Simulation summary

RhCl(CO)2/Rh(111) adsorption system by rev-vdW-DF2 => shortest rhodium-rhodium bond from adsorbate to surface 2.50 Å, shortest C–Rh bond length between adsorbate and surface 1.94 Å, shortest Cl–Rh bond length between adsorbate and surface 2.50 Å, longest Rh-C bond length in the adsorbate 2.02 Å, r(C–O) within the adsorbate 1.18 Å, r(Rh–Cl) within the adsorbate 2.59 Å